* near-interface trivalent germanium (two Ge back bonds, one O back bond), Al₂O₃ on Ge(001), 0.2 Å inside the Ge from interface 2, where its bottom (001) surface meets Al₂O₃: TASK (remark: one site in one model; the same calculation in HSE06 failed its lab check on Si and SiC) trap energy ET − EV for the +1/-1 transition, referenced to the Ge valence band 0.17 eV
* Ge dangling bond back-bonded to three Ge atoms near the GeO₂/Ge(001) interface, 1.4 angstroms inside the germanium from interface 2: HISS (remark: one site in one model; one charge is only metastable; the same calculation in HSE06 failed its lab check on Si and SiC) trap energy ET − EV for the +1/0 transition, referenced to the Ge valence band -0.30 eV
* near-interface trivalent germanium (two Ge back bonds, one O back bond), HfO₂ on Ge(001), 0.3 Å inside the Ge from interface 2, where its bottom (001) surface meets HfO₂: DFT (r2SCAN) (remark: one site in one model; one charge is only metastable; the same calculation in HSE06 failed its lab check on Si and SiC) trap energy ET − EV for the +1/0 transition, referenced to the Ge valence band -0.43 eV, trap energy ET − EV for the 0/-1 transition, referenced to the Ge valence band -0.15 eV